First-principles data

At the r2SCAN+rVV10 level, In_6 cluster on graphene (most stable horizontal arrangement) shows a shortest In-In bond length in the cluster of 2.82 Å, a shortest adsorbate–C(surface) distance of 3.55 Å, a sum of the Bader charges of the cluster atoms of 0.19 e, a net Hirshfeld spin moment of the cluster of 0.0 μB and an E_adh (vs. isolated cluster at its as-adsorbed geometry, positive if bound) of 0.98 eV. At the r2SCAN+rVV10 level, a 3-atom indium cluster supported on hydroxylated α-Al2O3(0001) bearing 15.3 bridging OH per square nanometre (most stable horizontal arrangement) shows a shortest In-In bond length in the cluster of 2.88 Å, a shortest adsorbate–O(surface) distance of 2.50 Å, a sum of the Bader charges of the cluster atoms of 0.18 e, a net Hirshfeld spin moment of the cluster of 0.9 μB and an E_adh (vs. isolated cluster at its as-adsorbed geometry, positive if bound) of 1.52 eV. According to r2SCAN+rVV10, 6-atom In cluster on H-passivated Si(111) with one H per surface Si atom (most stable 3D or vertical isomer) has a shortest In-In bond length in the cluster of 2.85 Å, a shortest adsorbate–H(surface) distance of 2.63 Å, a sum of the Bader charges of the cluster atoms of 0.30 e, a net Hirshfeld spin moment of the cluster of 0.0 μB and an E_adh (vs. isolated cluster at its as-adsorbed geometry, positive if bound) of 0.81 eV. At the r2SCAN+rVV10 level, indium cluster (n = 6) on a bare TiN(100) substrate (most stable 3D or vertical isomer) shows a shortest In-In bond length in the cluster of 2.96 Å, a shortest adsorbate–N(surface) distance of 2.37 Å, a sum of the Bader charges of the cluster atoms of 0.04 e, a net Hirshfeld spin moment of the cluster of 0.0 μB and an E_adh (vs. isolated cluster at its as-adsorbed geometry, positive if bound) of 6.35 eV. According to r2SCAN+rVV10, In4 cluster on W(110) (most stable horizontal arrangement) has a shortest In-In bond length in the cluster of 3.03 Å, a shortest adsorbate–W(surface) distance of 2.79 Å, a sum of the Bader charges of the cluster atoms of 0.12 e, a net Hirshfeld spin moment of the cluster of 0.0 μB and an E_adh (vs. isolated cluster at its as-adsorbed geometry, positive if bound) of 9.30 eV.